Relaxed structures from a DFT study of SiF4 adsorbed on hydroxylated β-Ga2O3(010), with 5.8 terminal OH and 5.8 bridging OH per nm²

They can include metastable forms and reference structures, such as a clean host or a free molecule. Learned potentials proposed many of the starting structures, and made any amorphous part.

A slab (F4Ga48H32O88Si), relaxed in r2SCAN+rVV10 with the first 64 atoms held:
173
Lattice="11.595 0 0 -2.9132 11.8541 0 0 0 29" pbc="T T F"
H 0.086 2.013 5
H 5.877 2.017 5.003
H 3.481 5.823 5.08
H 9.279 5.826 5.08
H 0.776 6.104 5.14
H 6.575 6.106 5.142
H 3.143 9.469 5.338
H 8.938 9.467 5.337
O 2.661 6.245 5.365
O 8.458 6.245 5.366
O -0.102 5.953 5.536
O 5.697 5.956 5.538
O 2.764 10.25 5.752
O 8.56 10.249 5.751
O -0.211 1.915 5.909
O 5.583 1.913 5.912
H -0.789 7.461 6.334
H 5.008 7.463 6.335
H 4.661 0.448 6.402
H 10.461 0.448 6.402
H -1.98 11.414 6.382
H 3.818 11.414 6.382
H 4.384 3.201 6.571
H 10.173 3.206 6.567
Ga 0.117 4.928 7.009
Ga 5.914 4.929 7.009
Ga 2.827 6.977 6.999
Ga 8.624 6.977 7
O 1.466 0.061 7.066
O 7.263 0.061 7.067
O -1.32 7.886 7.054
O 4.476 7.888 7.054
O 1.3 11.826 7.138
O 7.098 11.827 7.137
O 1.547 3.789 7.156
O 7.344 3.789 7.156
O 4.306 3.982 7.152
O 10.102 3.982 7.155
O 1.374 8.075 7.207
O 7.172 8.075 7.207
Ga 1.709 9.922 7.244
Ga 7.506 9.922 7.244
Ga 1.116 1.959 7.26
Ga 6.912 1.959 7.261
Ga 2.921 4.041 8.534
Ga 8.717 4.042 8.535
Ga 4.236 1.048 8.644
Ga 10.034 1.049 8.644
O 2.686 2.036 8.598
O 8.483 2.036 8.598
O 0.06 5.902 8.586
O 5.857 5.903 8.587
O 2.857 5.961 8.554
O 8.654 5.961 8.554
Ga -0.029 7.827 8.558
Ga 5.768 7.827 8.558
O 0.17 9.835 8.603
O 5.967 9.835 8.604
Ga -1.381 10.825 8.586
Ga 4.416 10.825 8.587
O 2.834 9.941 8.747
O 8.632 9.941 8.747
O 0.025 1.931 8.768
O 5.823 1.93 8.769
O 4.158 3.983 10.047
O -1.294 7.89 10.035
O 4.509 7.879 10.048
O 7.343 3.847 10.114
O 1.545 3.852 10.139
O 9.952 3.983 10.055
Ga -0.035 4.846 10.082
Ga 5.774 4.847 10.083
Ga 2.902 7.01 10.065
Ga 8.693 7.01 10.065
O 1.328 8.016 10.143
O 7.128 8.014 10.128
O 4.259 0.047 10.197
O 10.083 0.044 10.182
Ga 1.326 1.876 10.22
Ga 7.127 1.869 10.207
Ga 1.548 9.993 10.213
Ga 7.344 9.989 10.213
O -1.397 11.821 10.158
O 4.391 11.813 10.151
O 8.585 2.05 11.624
Ga 3 4.049 11.553
Ga 8.774 4.052 11.566
O 0.049 5.916 11.586
O 5.847 5.892 11.593
O 2.809 5.959 11.578
O 8.62 5.969 11.574
Ga -0.139 7.825 11.555
Ga 5.689 7.81 11.575
O 5.891 9.8 11.628
Ga 10.158 1.059 11.723
O 0.173 1.936 11.747
O 5.949 1.915 11.722
O 2.78 2.076 11.678
O 0.089 9.796 11.676
O 2.694 9.946 11.745
O 8.518 9.943 11.743
Ga -1.476 10.822 11.714
Ga 4.322 10.797 11.698
Ga 4.344 1.046 11.751
O 4.277 4.053 13.036
O 10.049 4.066 13.042
O -1.439 7.821 13.027
O 4.419 7.809 13.04
O 7.426 3.88 13.073
Ga 0.036 4.942 13.133
Ga 5.896 4.898 13.146
Ga 2.826 6.949 13.116
Ga 8.561 6.925 13.14
O 7.058 7.986 13.117
O 10.115 0.022 13.24
Ga 7.231 1.892 13.187
O 1.592 3.949 13.196
O 1.255 7.926 13.185
Ga 7.257 9.96 13.228
O 4.369 11.829 13.225
O 4.284 0.038 13.317
Ga 1.406 1.917 13.261
Ga 1.462 9.956 13.26
O -1.409 11.847 13.259
Ga 3.132 4.038 14.487
Ga -0.299 7.85 14.482
O 5.875 2.086 14.607
O 8.604 2.12 14.558
O 2.82 2.21 14.604
Ga 8.911 3.981 14.552
Ga 5.547 7.879 14.564
O 0.047 9.672 14.606
O 5.863 9.741 14.559
O 0.045 1.967 14.674
O 2.845 5.896 14.68
O 5.941 5.93 14.671
O 8.466 5.894 14.666
O 0.011 5.997 14.707
O 2.821 9.875 14.651
Ga 10.025 1.017 14.801
Ga 4.281 1.098 14.835
O 8.6 9.918 14.807
Ga 4.421 10.841 14.794
Ga -1.345 10.86 14.822
H -0.069 2.774 15.214
H 2.921 9.086 15.219
H -0.521 5.42 15.348
H 3.37 6.463 15.335
H 6.405 2.037 15.419
H 8.038 10.382 15.487
O 10.33 4.082 15.829
O 4.121 7.787 15.83
H 9.31 8.56 15.783
F 7.353 4.168 15.896
Si 7.195 5.89 15.912
F 7.054 7.618 15.944
O -1.564 7.933 16.039
O 4.045 4.04 16.289
O 4.461 11.759 16.338
O 7.323 11.82 16.255
H 9.569 7.132 16.378
O -1.079 11.683 16.391
H 4.775 4.666 16.53
H 1.066 0.353 16.647
O 4.522 0.676 16.565
H 6.479 0.006 16.701
H 4.237 3.174 16.683
H 9.998 4.181 16.728
H 4.445 7.693 16.732
H 6.464 11.688 16.688
H 3.688 0.291 16.885
F 5.988 5.718 17.074
F 8.392 6.017 17.078

A slab (F4Ga48H32O88Si), relaxed in r2SCAN+rVV10 with the first 64 atoms held:
173
Lattice="11.595 0 0 -2.9132 11.8541 0 0 0 29" pbc="T T F"
H 0.086 2.013 5
H 5.877 2.017 5.003
H 3.481 5.823 5.08
H 9.279 5.826 5.08
H 0.776 6.104 5.14
H 6.575 6.106 5.142
H 3.143 9.469 5.338
H 8.938 9.467 5.337
O 2.661 6.245 5.365
O 8.458 6.245 5.366
O -0.102 5.953 5.536
O 5.697 5.956 5.538
O 2.764 10.25 5.752
O 8.56 10.249 5.751
O -0.211 1.915 5.909
O 5.583 1.913 5.912
H -0.789 7.461 6.334
H 5.008 7.463 6.335
H 4.661 0.448 6.402
H 10.461 0.448 6.402
H -1.98 11.414 6.382
H 3.818 11.414 6.382
H 4.384 3.201 6.571
H 10.173 3.206 6.567
Ga 0.117 4.928 7.009
Ga 5.914 4.929 7.009
Ga 2.827 6.977 6.999
Ga 8.624 6.977 7
O 1.466 0.061 7.066
O 7.263 0.061 7.067
O -1.32 7.886 7.054
O 4.476 7.888 7.054
O 1.3 11.826 7.138
O 7.098 11.827 7.137
O 1.547 3.789 7.156
O 7.344 3.789 7.156
O 4.306 3.982 7.152
O 10.102 3.982 7.155
O 1.374 8.075 7.207
O 7.172 8.075 7.207
Ga 1.709 9.922 7.244
Ga 7.506 9.922 7.244
Ga 1.116 1.959 7.26
Ga 6.912 1.959 7.261
Ga 2.921 4.041 8.534
Ga 8.717 4.042 8.535
Ga 4.236 1.048 8.644
Ga 10.034 1.049 8.644
O 2.686 2.036 8.598
O 8.483 2.036 8.598
O 0.06 5.902 8.586
O 5.857 5.903 8.587
O 2.857 5.961 8.554
O 8.654 5.961 8.554
Ga -0.029 7.827 8.558
Ga 5.768 7.827 8.558
O 0.17 9.835 8.603
O 5.967 9.835 8.604
Ga -1.381 10.825 8.586
Ga 4.416 10.825 8.587
O 2.834 9.941 8.747
O 8.632 9.941 8.747
O 0.025 1.931 8.768
O 5.823 1.93 8.769
O 4.156 3.98 10.049
O -1.295 7.879 10.038
O 7.341 3.849 10.123
O 1.546 3.852 10.14
O 9.948 3.98 10.055
Ga -0.037 4.839 10.074
Ga 5.77 4.846 10.081
Ga 2.9 6.997 10.08
Ga 8.687 7.003 10.072
O 4.505 7.872 10.052
O 1.328 8.008 10.141
O 7.123 8.012 10.124
O 4.385 11.82 10.147
O 4.268 0.043 10.188
O 10.078 0.047 10.181
Ga 1.326 1.879 10.221
Ga 7.13 1.876 10.214
Ga 1.549 9.986 10.205
Ga 7.342 9.988 10.204
O -1.391 11.824 10.157
O 8.578 2.05 11.631
Ga 3.007 4.05 11.563
Ga 8.774 4.049 11.575
O 0.05 5.897 11.583
O 5.843 5.891 11.59
O 2.815 5.956 11.605
O 8.618 5.967 11.588
Ga -0.135 7.808 11.554
Ga 5.678 7.808 11.582
O 5.878 9.805 11.621
Ga 4.346 1.063 11.725
Ga 10.154 1.066 11.721
O 5.957 1.921 11.743
O 2.778 2.079 11.678
O 0.085 9.791 11.659
O 2.703 9.927 11.737
O 8.515 9.944 11.722
Ga -1.481 10.822 11.709
Ga 4.314 10.809 11.692
O 0.179 1.927 11.752
O 4.31 4.031 13.037
O 10.058 4.03 13.035
O -1.418 7.823 13.037
O 7.421 3.862 13.115
Ga 0.046 4.907 13.118
Ga 5.912 4.92 13.148
Ga 8.568 6.96 13.142
O 4.412 7.807 13.064
O 7.04 7.983 13.085
O 4.257 0.033 13.247
O 10.09 0.018 13.228
Ga 7.223 1.888 13.22
O 1.616 3.928 13.207
Ga 2.826 6.937 13.165
O 1.256 7.917 13.165
Ga 1.438 9.955 13.211
Ga 7.221 9.956 13.194
O 4.349 11.821 13.234
Ga 1.414 1.908 13.271
O -1.416 11.833 13.274
Ga 3.172 4.034 14.498
Ga -0.253 7.827 14.478
O 8.608 2.102 14.568
O 2.836 2.193 14.638
Ga 8.939 3.966 14.561
Ga 5.546 7.861 14.586
O 0.032 9.662 14.585
O 5.819 9.729 14.56
O 0.054 1.938 14.672
O 2.887 5.887 14.73
O 6.046 5.943 14.666
O 8.564 5.917 14.659
O 0.036 5.969 14.672
O 8.547 9.841 14.661
O 2.713 9.883 14.7
Ga 4.228 1.001 14.822
Ga 10.032 0.989 14.801
O 5.876 1.953 14.796
Ga -1.426 10.772 14.786
Ga 4.358 10.78 14.777
H -0.056 2.736 15.228
H -0.474 5.402 15.334
H 3.454 6.495 15.377
H 8.009 10.113 15.433
H 2.173 10.221 15.447
H 6.456 1.504 15.463
H 5.177 3.312 15.762
O 10.374 4.048 15.82
F 7.459 4.23 15.945
Si 7.319 5.963 15.903
O 4.241 7.624 15.928
F 7.159 7.675 15.889
O 4.457 3.928 16.045
O 7.249 0.012 16.241
O -1.154 7.815 16.278
O 1.43 11.804 16.285
O 7.309 11.832 16.285
H 4.921 4.731 16.372
H 9.711 7.185 16.519
O -1.313 11.293 16.508
H 10.055 4.149 16.723
H 4.681 7.329 16.734
H -1.343 8.676 16.678
H 0.542 11.66 16.662
H 6.448 11.72 16.712
H -2.129 11.725 16.798
H 3.557 11.68 16.785
F 6.137 5.826 17.089
F 8.537 6.13 17.061

A slab (Ga48H32O88), relaxed in r2SCAN+rVV10 with the first 64 atoms held:
168
Lattice="11.595 0 0 -2.9132 11.8541 0 0 0 29" pbc="T T F"
H 0.086 2.013 5
H 5.877 2.017 5.003
H 3.481 5.823 5.08
H 9.279 5.826 5.08
H 0.776 6.104 5.14
H 6.575 6.106 5.142
H 3.143 9.469 5.338
H 8.938 9.467 5.337
O 2.661 6.245 5.365
O 8.458 6.245 5.366
O -0.102 5.953 5.536
O 5.697 5.956 5.538
O 2.764 10.25 5.752
O 8.56 10.249 5.751
O -0.211 1.915 5.909
O 5.583 1.913 5.912
H -0.789 7.461 6.334
H 5.008 7.463 6.335
H 4.661 0.448 6.402
H 10.461 0.448 6.402
H -1.98 11.414 6.382
H 3.818 11.414 6.382
H 4.384 3.201 6.571
H 10.173 3.206 6.567
Ga 0.117 4.928 7.009
Ga 5.914 4.929 7.009
Ga 2.827 6.977 6.999
Ga 8.624 6.977 7
O 1.466 0.061 7.066
O 7.263 0.061 7.067
O -1.32 7.886 7.054
O 4.476 7.888 7.054
O 1.3 11.826 7.138
O 7.098 11.827 7.137
O 1.547 3.789 7.156
O 7.344 3.789 7.156
O 4.306 3.982 7.152
O 10.102 3.982 7.155
O 1.374 8.075 7.207
O 7.172 8.075 7.207
Ga 1.709 9.922 7.244
Ga 7.506 9.922 7.244
Ga 1.116 1.959 7.26
Ga 6.912 1.959 7.261
Ga 2.921 4.041 8.534
Ga 8.717 4.042 8.535
Ga 4.236 1.048 8.644
Ga 10.034 1.049 8.644
O 2.686 2.036 8.598
O 8.483 2.036 8.598
O 0.06 5.902 8.586
O 5.857 5.903 8.587
O 2.857 5.961 8.554
O 8.654 5.961 8.554
Ga -0.029 7.827 8.558
Ga 5.768 7.827 8.558
O 0.17 9.835 8.603
O 5.967 9.835 8.604
Ga -1.381 10.825 8.586
Ga 4.416 10.825 8.587
O 2.834 9.941 8.747
O 8.632 9.941 8.747
O 0.025 1.931 8.768
O 5.823 1.93 8.769
O 9.947 3.978 10.047
O -1.293 7.881 10.039
O 4.507 7.876 10.044
O 1.544 3.849 10.136
O 7.338 3.849 10.133
O 4.152 3.982 10.051
Ga -0.034 4.837 10.069
Ga 5.763 4.846 10.079
Ga 2.897 7.003 10.07
Ga 8.696 7.003 10.072
O 1.328 8.013 10.136
O 7.128 8.011 10.141
O 4.275 0.048 10.186
O 10.074 0.047 10.187
Ga 1.329 1.873 10.222
Ga 7.128 1.87 10.217
Ga 1.546 9.991 10.206
Ga 7.347 9.99 10.214
O -1.403 11.817 10.156
O 4.394 11.815 10.155
Ga 2.993 4.046 11.573
Ga 8.78 4.045 11.561
O 0.046 5.899 11.57
O 5.846 5.897 11.591
O 2.817 5.964 11.591
O 8.614 5.962 11.591
Ga -0.131 7.817 11.565
Ga 5.673 7.813 11.572
O 0.084 9.807 11.641
O 5.892 9.794 11.646
Ga 4.35 1.065 11.727
Ga 10.158 1.067 11.728
O 0.179 1.924 11.75
O 5.966 1.927 11.748
O 2.777 2.063 11.657
O 8.574 2.056 11.652
O 2.704 9.936 11.735
O 8.503 9.94 11.749
Ga -1.484 10.82 11.714
Ga 4.32 10.802 11.703
O 4.293 3.996 13.017
O 10.09 4.001 13.001
O -1.424 7.853 13.017
O 4.385 7.86 13.028
Ga 0.083 4.888 13.089
Ga 5.878 4.884 13.119
Ga 2.791 6.987 13.118
Ga 8.593 6.958 13.136
O 1.224 7.951 13.139
O 4.271 0.038 13.248
O 10.076 0.034 13.248
Ga 7.216 1.886 13.235
O 1.639 3.907 13.185
O 7.44 3.906 13.159
O 7.036 7.941 13.177
Ga 1.425 9.964 13.21
Ga 7.237 9.96 13.234
O 4.38 11.809 13.248
Ga 1.434 1.9 13.266
O -1.428 11.831 13.268
Ga 3.206 4.021 14.546
Ga 8.995 3.992 14.508
Ga 5.491 7.842 14.54
Ga -0.307 7.851 14.527
O 2.835 2.168 14.626
O 8.583 2.156 14.621
O 2.828 5.927 14.641
O 0.091 5.955 14.605
O 0.042 9.697 14.586
O 5.846 9.7 14.595
O 0.047 1.955 14.663
O 5.902 1.957 14.742
O 5.884 5.931 14.652
O 8.645 5.887 14.674
O 2.736 9.857 14.684
O 8.537 9.901 14.743
Ga 4.254 1.024 14.818
Ga 10.02 1.029 14.807
Ga -1.403 10.805 14.813
Ga 4.374 10.764 14.793
H -0.029 2.744 15.232
H 5.347 5.432 15.335
H -0.356 5.47 15.337
H 3.317 6.425 15.35
H 6.465 1.567 15.446
H 9.176 6.394 15.356
H 2.202 10.146 15.45
H 7.998 10.3 15.465
O 10.319 4.033 15.86
O 4.291 4.32 16.024
O -1.367 7.524 16.016
O 4.343 7.706 15.995
O 4.427 0.022 16.312
O 10.182 0.003 16.285
O 4.367 11.817 16.275
H 4.722 3.528 16.358
H -1.74 8.306 16.432
O -1.237 11.524 16.452
H 0.878 0.134 16.729
H 0.625 11.734 16.687
H 3.528 11.704 16.747
H 6.395 11.734 16.687
H 10.024 4.007 16.774
H 4.75 7.38 16.803
